When the etch step (*Si)SiCl3 → *SiCl + SiCl2(g) (SiCl2 leaving) on Si(111) capped by a monolayer of H, one on each topmost Si (1.15 nm^2 surface supercell) is calculated with transition-state theory on HSE06-D3(BJ)//r2SCAN+rVV10 (remark: r2SCAN+rVV10 missed its lab check on barriers), the log10 of the rate constant of crossing the barrier in s⁻¹ (25 °C) is -19.2, the log10 of the rate constant of crossing the barrier in s⁻¹ (250 °C) is -5.3 and the log10 of the rate constant of crossing the barrier in s⁻¹ (600 °C) is 2.1.